Relaxed structures from a DFT study of cyclo[CH2CH2CH2CHCH2CH2CHCH] adsorbed on Ir(100)

They can include metastable forms and reference structures, such as a clean host or a free molecule. Learned potentials proposed many of the starting structures, and made any amorphous part.

A slab (C8H13Ir80), relaxed in rev-vdW-DF2 with the first 48 atoms held:
101
Lattice="10.9144 0 0 0 10.9144 0 0 0 25" pbc="T T F"
Ir 0 0 6
Ir 2.729 0 6
Ir 5.457 0 6
Ir 8.186 0 6
Ir 0 2.729 6
Ir 2.729 2.729 6
Ir 5.457 2.729 6
Ir 8.186 2.729 6
Ir 0 5.457 6
Ir 2.729 5.457 6
Ir 5.457 5.457 6
Ir 8.186 5.457 6
Ir 0 8.186 6
Ir 2.729 8.186 6
Ir 5.457 8.186 6
Ir 8.186 8.186 6
Ir 1.364 1.364 7.929
Ir 4.093 1.364 7.929
Ir 6.822 1.364 7.929
Ir 9.55 1.364 7.929
Ir 1.364 4.093 7.929
Ir 4.093 4.093 7.929
Ir 6.822 4.093 7.929
Ir 9.55 4.093 7.929
Ir 1.364 6.822 7.929
Ir 4.093 6.822 7.929
Ir 6.822 6.822 7.929
Ir 9.55 6.822 7.929
Ir 1.364 9.55 7.929
Ir 4.093 9.55 7.929
Ir 6.822 9.55 7.929
Ir 9.55 9.55 7.929
Ir 0 0 9.859
Ir 2.729 0 9.859
Ir 5.457 0 9.859
Ir 8.186 0 9.859
Ir 0 2.729 9.859
Ir 2.729 2.729 9.859
Ir 5.457 2.729 9.859
Ir 8.186 2.729 9.859
Ir 0 5.457 9.859
Ir 2.729 5.457 9.859
Ir 5.457 5.457 9.859
Ir 8.186 5.457 9.859
Ir 0 8.186 9.859
Ir 2.729 8.186 9.859
Ir 5.457 8.186 9.859
Ir 8.186 8.186 9.859
Ir 1.361 1.36 11.826
Ir 4.093 1.362 11.81
Ir 6.823 1.368 11.811
Ir 9.557 1.354 11.833
Ir 1.365 4.09 11.802
Ir 4.102 4.094 11.806
Ir 6.818 4.094 11.809
Ir 9.543 4.09 11.81
Ir 1.366 6.823 11.83
Ir 4.087 6.829 11.835
Ir 6.817 6.817 11.815
Ir 9.552 6.828 11.831
Ir 4.084 9.541 11.832
Ir 6.818 9.546 11.809
Ir 1.357 9.558 11.843
Ir 9.559 9.55 11.853
Ir 2.752 0.028 13.643
Ir 5.469 0.003 13.629
Ir 8.162 0.007 13.632
Ir 0.003 2.741 13.632
Ir 2.735 2.743 13.626
Ir 5.457 2.728 13.639
Ir 8.184 2.732 13.636
Ir 2.734 5.433 13.628
Ir 10.909 5.429 13.627
Ir 5.457 5.455 13.64
Ir 8.181 5.452 13.637
Ir 5.466 8.187 13.65
Ir 8.162 8.176 13.64
Ir 0.001 0.012 13.74
Ir 0.008 8.171 13.692
Ir 2.7 8.186 13.712
H 2.913 0.004 15.549
H 0.357 6.802 15.806
C 0.535 7.896 15.752
C 2.022 8.11 15.782
C 10.773 0.112 15.887
H 10.151 1.025 15.929
H 9.015 9.77 15.863
H 2.513 7.138 15.986
H 1.341 1.509 16.545
C 9.911 9.924 16.496
C 2.443 10.629 16.555
C 1.111 0.442 16.709
H 3.718 8.948 16.743
C 2.63 9.129 16.738
C 10.553 8.567 16.79
H 9.732 7.868 17.017
H 3.158 0.217 17.232
H 9.523 10.316 17.459
H 0.229 8.653 17.722
H 0.812 0.357 17.776
H 2.283 8.867 17.76

A slab (C8H13Ir80), relaxed in rev-vdW-DF2 with the first 48 atoms held:
101
Lattice="10.9144 0 0 0 10.9144 0 0 0 25" pbc="T T F"
Ir 0 0 6
Ir 2.729 0 6
Ir 5.457 0 6
Ir 8.186 0 6
Ir 0 2.729 6
Ir 2.729 2.729 6
Ir 5.457 2.729 6
Ir 8.186 2.729 6
Ir 0 5.457 6
Ir 2.729 5.457 6
Ir 5.457 5.457 6
Ir 8.186 5.457 6
Ir 0 8.186 6
Ir 2.729 8.186 6
Ir 5.457 8.186 6
Ir 8.186 8.186 6
Ir 1.364 1.364 7.929
Ir 4.093 1.364 7.929
Ir 6.822 1.364 7.929
Ir 9.55 1.364 7.929
Ir 1.364 4.093 7.929
Ir 4.093 4.093 7.929
Ir 6.822 4.093 7.929
Ir 9.55 4.093 7.929
Ir 1.364 6.822 7.929
Ir 4.093 6.822 7.929
Ir 6.822 6.822 7.929
Ir 9.55 6.822 7.929
Ir 1.364 9.55 7.929
Ir 4.093 9.55 7.929
Ir 6.822 9.55 7.929
Ir 9.55 9.55 7.929
Ir 0 0 9.859
Ir 2.729 0 9.859
Ir 5.457 0 9.859
Ir 8.186 0 9.859
Ir 0 2.729 9.859
Ir 2.729 2.729 9.859
Ir 5.457 2.729 9.859
Ir 8.186 2.729 9.859
Ir 0 5.457 9.859
Ir 2.729 5.457 9.859
Ir 5.457 5.457 9.859
Ir 8.186 5.457 9.859
Ir 0 8.186 9.859
Ir 2.729 8.186 9.859
Ir 5.457 8.186 9.859
Ir 8.186 8.186 9.859
Ir 1.36 1.377 11.835
Ir 4.086 1.368 11.815
Ir 6.822 1.352 11.802
Ir 9.558 1.367 11.83
Ir 1.365 4.098 11.837
Ir 4.085 4.1 11.829
Ir 6.816 4.093 11.806
Ir 9.547 4.086 11.828
Ir 1.367 6.819 11.846
Ir 4.084 6.816 11.831
Ir 6.823 6.824 11.811
Ir 9.558 6.821 11.826
Ir 4.096 9.549 11.812
Ir 1.364 9.555 11.812
Ir 6.82 9.552 11.809
Ir 9.551 9.552 11.817
Ir 5.458 0 13.638
Ir 5.474 2.722 13.625
Ir 8.162 2.711 13.624
Ir 5.461 5.456 13.633
Ir 8.155 5.467 13.634
Ir 2.742 8.201 13.637
Ir 5.461 8.187 13.637
Ir 8.18 8.195 13.636
Ir 10.909 8.212 13.642
Ir 0.001 10.91 13.65
Ir 2.731 10.898 13.635
Ir 8.184 10.912 13.638
Ir 2.752 2.695 13.656
Ir 10.907 2.762 13.718
Ir 2.719 5.455 13.73
Ir 10.887 5.454 13.678
H 2.94 2.928 15.55
H 9.212 4.898 15.613
C 10.332 4.952 15.677
H 0.926 7.427 15.722
C 10.814 3.529 15.764
C 2.852 5.127 15.849
H 3.958 5.167 15.9
H 9.986 2.871 16.086
C 2.501 3.709 16.287
C 1.095 3.257 16.665
C 0.976 6.856 16.679
H 3.089 7.064 16.714
H 1.149 2.169 16.835
C 10.645 5.978 16.77
C 2.367 6.233 16.796
H 9.785 6.667 16.795
H 3.157 3.463 17.149
H 0.899 7.622 17.47
H 0.858 3.7 17.654
H 10.638 5.449 17.744
H 2.478 5.834 17.827

A slab (C8H13Ir80), relaxed in rev-vdW-DF2 with the first 48 atoms held:
101
Lattice="10.9144 0 0 0 10.9144 0 0 0 25" pbc="T T F"
Ir 0 0 6
Ir 2.729 0 6
Ir 5.457 0 6
Ir 8.186 0 6
Ir 0 2.729 6
Ir 2.729 2.729 6
Ir 5.457 2.729 6
Ir 8.186 2.729 6
Ir 0 5.457 6
Ir 2.729 5.457 6
Ir 5.457 5.457 6
Ir 8.186 5.457 6
Ir 0 8.186 6
Ir 2.729 8.186 6
Ir 5.457 8.186 6
Ir 8.186 8.186 6
Ir 1.364 1.364 7.929
Ir 4.093 1.364 7.929
Ir 6.822 1.364 7.929
Ir 9.55 1.364 7.929
Ir 1.364 4.093 7.929
Ir 4.093 4.093 7.929
Ir 6.822 4.093 7.929
Ir 9.55 4.093 7.929
Ir 1.364 6.822 7.929
Ir 4.093 6.822 7.929
Ir 6.822 6.822 7.929
Ir 9.55 6.822 7.929
Ir 1.364 9.55 7.929
Ir 4.093 9.55 7.929
Ir 6.822 9.55 7.929
Ir 9.55 9.55 7.929
Ir 0 0 9.859
Ir 2.729 0 9.859
Ir 5.457 0 9.859
Ir 8.186 0 9.859
Ir 0 2.729 9.859
Ir 2.729 2.729 9.859
Ir 5.457 2.729 9.859
Ir 8.186 2.729 9.859
Ir 0 5.457 9.859
Ir 2.729 5.457 9.859
Ir 5.457 5.457 9.859
Ir 8.186 5.457 9.859
Ir 0 8.186 9.859
Ir 2.729 8.186 9.859
Ir 5.457 8.186 9.859
Ir 8.186 8.186 9.859
Ir 1.362 1.366 11.809
Ir 4.094 1.366 11.816
Ir 6.821 1.369 11.812
Ir 9.553 1.363 11.812
Ir 1.364 4.08 11.802
Ir 4.1 4.095 11.83
Ir 6.817 4.105 11.835
Ir 9.543 4.096 11.815
Ir 1.359 6.822 11.806
Ir 4.09 6.815 11.827
Ir 6.822 6.826 11.836
Ir 9.542 6.828 11.829
Ir 4.1 9.55 11.826
Ir 6.825 9.548 11.846
Ir 9.541 9.544 11.832
Ir 1.366 9.553 11.812
Ir 0.004 0.001 13.637
Ir 2.723 0.009 13.636
Ir 5.451 0.026 13.642
Ir 8.199 0.014 13.638
Ir 0.001 2.728 13.638
Ir 2.727 2.726 13.638
Ir 5.457 2.724 13.65
Ir 8.188 2.711 13.635
Ir 2.704 5.44 13.623
Ir 0.017 5.45 13.625
Ir 0.004 8.185 13.633
Ir 2.698 8.195 13.634
Ir 8.209 5.423 13.655
Ir 5.447 5.492 13.717
Ir 5.431 8.183 13.676
Ir 8.177 8.179 13.731
H 8.379 5.628 15.549
H 3.755 7.646 15.612
C 4.876 7.689 15.675
H 6.418 10.145 15.722
C 5.344 6.261 15.759
C 8.311 7.83 15.847
H 9.418 7.856 15.896
H 4.508 5.61 16.076
C 7.946 6.415 16.282
C 6.535 5.977 16.662
C 6.457 9.575 16.68
H 8.57 9.758 16.726
H 6.578 4.889 16.832
C 5.2 8.714 16.766
C 7.839 8.936 16.8
H 4.348 9.414 16.786
H 8.598 6.162 17.146
H 6.385 10.342 17.47
H 6.303 6.423 17.65
H 5.182 8.186 17.74
H 7.941 8.529 17.829

A slab (C8H13Ir80), relaxed in rev-vdW-DF2 with the first 48 atoms held:
101
Lattice="10.9144 0 0 0 10.9144 0 0 0 25" pbc="T T F"
Ir 0 0 6
Ir 2.729 0 6
Ir 5.457 0 6
Ir 8.186 0 6
Ir 0 2.729 6
Ir 2.729 2.729 6
Ir 5.457 2.729 6
Ir 8.186 2.729 6
Ir 0 5.457 6
Ir 2.729 5.457 6
Ir 5.457 5.457 6
Ir 8.186 5.457 6
Ir 0 8.186 6
Ir 2.729 8.186 6
Ir 5.457 8.186 6
Ir 8.186 8.186 6
Ir 1.364 1.364 7.929
Ir 4.093 1.364 7.929
Ir 6.822 1.364 7.929
Ir 9.55 1.364 7.929
Ir 1.364 4.093 7.929
Ir 4.093 4.093 7.929
Ir 6.822 4.093 7.929
Ir 9.55 4.093 7.929
Ir 1.364 6.822 7.929
Ir 4.093 6.822 7.929
Ir 6.822 6.822 7.929
Ir 9.55 6.822 7.929
Ir 1.364 9.55 7.929
Ir 4.093 9.55 7.929
Ir 6.822 9.55 7.929
Ir 9.55 9.55 7.929
Ir 0 0 9.859
Ir 2.729 0 9.859
Ir 5.457 0 9.859
Ir 8.186 0 9.859
Ir 0 2.729 9.859
Ir 2.729 2.729 9.859
Ir 5.457 2.729 9.859
Ir 8.186 2.729 9.859
Ir 0 5.457 9.859
Ir 2.729 5.457 9.859
Ir 5.457 5.457 9.859
Ir 8.186 5.457 9.859
Ir 0 8.186 9.859
Ir 2.729 8.186 9.859
Ir 5.457 8.186 9.859
Ir 8.186 8.186 9.859
Ir 1.344 1.334 11.838
Ir 4.083 1.367 11.804
Ir 6.814 1.373 11.796
Ir 9.55 1.374 11.807
Ir 1.365 4.086 11.814
Ir 4.094 4.087 11.803
Ir 6.825 4.104 11.807
Ir 9.565 4.112 11.825
Ir 1.358 6.827 11.833
Ir 4.096 6.825 11.806
Ir 6.829 6.834 11.828
Ir 9.551 6.843 11.849
Ir 1.353 9.527 11.835
Ir 4.09 9.549 11.808
Ir 6.824 9.541 11.815
Ir 9.55 9.55 11.832
Ir 5.442 0.005 13.625
Ir 8.125 0.056 13.603
Ir 2.734 2.721 13.638
Ir 5.455 2.731 13.63
Ir 8.178 2.74 13.631
Ir 10.912 2.718 13.637
Ir 2.766 5.442 13.62
Ir 8.159 5.445 13.637
Ir 5.453 5.462 13.629
Ir 2.752 8.183 13.642
Ir 5.455 8.19 13.642
Ir 2.745 10.91 13.637
Ir 0.008 0.014 13.685
Ir 0.024 5.4 13.686
Ir 8.197 8.261 13.727
Ir 0.011 8.123 13.918
H 10.219 10.63 15.282
H 0.271 5.555 15.408
C 10.385 9.426 15.481
C 10.89 6.754 15.593
H 8.884 5.945 15.728
C 8.936 8.976 15.658
H 8.273 9.822 15.935
H 2.069 7.22 15.961
C 9.555 6.59 16.347
H 1.358 10.009 16.264
C 1.142 7.062 16.546
C 8.771 7.865 16.682
C 0.445 9.541 16.671
H 7.703 7.608 16.761
H 1.329 6.186 17.197
H 9.743 6.008 17.27
C 0.843 8.27 17.432
H 0.023 10.267 17.392
H 9.065 8.26 17.672
H 1.746 8.502 18.02
H 0.071 7.998 18.165

A slab (C8H13Ir80), relaxed in rev-vdW-DF2 with the first 48 atoms held:
101
Lattice="10.9144 0 0 0 10.9144 0 0 0 25" pbc="T T F"
Ir 0 0 6
Ir 2.729 0 6
Ir 5.457 0 6
Ir 8.186 0 6
Ir 0 2.729 6
Ir 2.729 2.729 6
Ir 5.457 2.729 6
Ir 8.186 2.729 6
Ir 0 5.457 6
Ir 2.729 5.457 6
Ir 5.457 5.457 6
Ir 8.186 5.457 6
Ir 0 8.186 6
Ir 2.729 8.186 6
Ir 5.457 8.186 6
Ir 8.186 8.186 6
Ir 1.364 1.364 7.929
Ir 4.093 1.364 7.929
Ir 6.822 1.364 7.929
Ir 9.55 1.364 7.929
Ir 1.364 4.093 7.929
Ir 4.093 4.093 7.929
Ir 6.822 4.093 7.929
Ir 9.55 4.093 7.929
Ir 1.364 6.822 7.929
Ir 4.093 6.822 7.929
Ir 6.822 6.822 7.929
Ir 9.55 6.822 7.929
Ir 1.364 9.55 7.929
Ir 4.093 9.55 7.929
Ir 6.822 9.55 7.929
Ir 9.55 9.55 7.929
Ir 0 0 9.859
Ir 2.729 0 9.859
Ir 5.457 0 9.859
Ir 8.186 0 9.859
Ir 0 2.729 9.859
Ir 2.729 2.729 9.859
Ir 5.457 2.729 9.859
Ir 8.186 2.729 9.859
Ir 0 5.457 9.859
Ir 2.729 5.457 9.859
Ir 5.457 5.457 9.859
Ir 8.186 5.457 9.859
Ir 0 8.186 9.859
Ir 2.729 8.186 9.859
Ir 5.457 8.186 9.859
Ir 8.186 8.186 9.859
Ir 1.359 1.367 11.809
Ir 4.087 1.365 11.809
Ir 6.824 1.363 11.803
Ir 9.558 1.365 11.808
Ir 1.364 4.088 11.812
Ir 4.095 4.1 11.831
Ir 6.823 4.096 11.825
Ir 9.548 4.094 11.827
Ir 1.361 6.817 11.809
Ir 6.811 6.834 11.846
Ir 9.543 6.811 11.829
Ir 4.099 9.544 11.832
Ir 6.82 9.542 11.834
Ir 9.548 9.545 11.815
Ir 1.367 9.557 11.809
Ir 4.102 6.823 11.855
Ir 0.001 0 13.638
Ir 2.726 0.006 13.634
Ir 5.457 0.021 13.629
Ir 8.192 0.02 13.631
Ir 0.001 2.728 13.638
Ir 2.725 2.723 13.637
Ir 5.455 2.708 13.627
Ir 8.189 2.711 13.632
Ir 2.706 5.447 13.638
Ir 0.008 5.458 13.643
Ir 0.014 8.187 13.628
Ir 2.701 8.191 13.629
Ir 5.472 5.451 13.689
Ir 8.165 5.453 13.699
Ir 5.449 8.208 13.747
Ir 8.208 8.216 13.656
H 8.307 7.772 15.46
C 6.052 5.328 15.748
C 7.518 5.673 15.765
H 4.536 9.281 15.848
H 6.007 4.228 15.86
H 3.469 7.169 15.935
C 5.213 8.409 15.895
H 8.092 4.828 16.184
H 6.994 9.614 16.178
C 8.097 6.97 16.291
C 4.399 7.286 16.525
H 9.133 6.764 16.605
H 4.184 5.172 16.732
C 5.019 5.891 16.724
C 6.403 8.869 16.742
C 7.363 7.829 17.326
H 4.066 7.648 17.52
H 5.967 9.423 17.598
H 5.467 5.822 17.733
H 8.131 8.384 17.89
H 6.854 7.185 18.057
